Simulation summary

Task: estimate the PBEsol on r²SCAN+rVV10 geometries result for an unsupported 8-cation-layer (011) slab cleaved from ferroelectric o-HfO2 (Pca21) (top and bottom surfaces each with 3 adsorbed HCl per 37 Å² cell, polar direction c) (remark: not checked against measurements; includes the effect of the field from its faces' net charge; it may have no barrier to the lower form; only metastable).
Answer: slab energy in excess of the bulk crystal and free HCl at 0 K, divided by the total area of both surfaces -0.016 J/m^2 and ΔE vs. bulk m-phase (P21/c) and free HCl at 0 K 55.4 meV per cation